Calculated properties

Crystal & Case & Functional & Remark & Result \\
\hline
diamond cubic Si & Ga$_{Si}$-Cu$_{i}$ associate, charge 0, atom: Cu with 1 Ga at 2.39 Å and 9 Si at 2.47 to 2.81 Å, part of the defect & r2SCAN ΔSCF & such values missed their lab check, which had only other elements; one k-point can split like atoms by about 0.3 eV & ΔE$_B$(Cu 2p) relative to Cu_i (q = +1) -0.60 eV; initial-state contribution to the Cu 2p core-level shift relative to interstitial Cu in charge state +1 -0.61 eV; final-state component of the Cu 2p CLS (vs. Cu_i with q = +1) 0.01 eV \\
cuprite (Cu$_2$O) & Vac$_{O}$-H$_{i}$ associate, charge -1, atom: Cu with 1 H at 1.71 Å, 1 O at 2.00 Å and 3 Cu at 2.38 to 2.49 Å, 1.4 Å from the defect & r2SCAN ΔSCF & such values missed their lab check, which had only other elements & Cu 2p core-level shift relative to the perfect crystal -0.80 eV; initial-state component of the copper 2p XPS chemical shift, referenced to the defect-free host -0.78 eV; final-state relaxation contribution to the Cu 2p BE shift from the perfect-lattice value -0.02 eV \\
4H-SiC & Cu$_{i}$ center, 4H polytype, charge +1, atom: Cu with 4 C at 1.96 to 1.97 Å and 6 Si at 2.30 Å, part of the defect & HSE06 ΔSCF on r2SCAN geometries & such values missed their lab check, which had only other elements & Cu 2p core-level shift with respect to Cu_Si in the -3 charge state 4.98 eV \\
α-quartz SiO$_2$ & C$_{Si}$-Cu$_{i}$ associate, charge +1, atom: Cu with 4 O at 2.06 to 2.14 Å and 1 C at 2.66 Å, part of the defect & r2SCAN ΔSCF & such values missed their lab check, which had only other elements & ΔE$_B$(Cu 2p) relative to Cu_i (q = +1) -0.49 eV; initial-state contribution to the Cu 2p core-level shift relative to interstitial Cu in charge state +1 -0.70 eV; final-state component of the Cu 2p CLS (vs. Cu_i with q = +1) 0.21 eV \\